Within DFT-PBEsol, H2CdSnO4 (No. 6) (remark: doubtful) is found to have a hole effective mass (harmonic mean over directions) of 2.051 m0.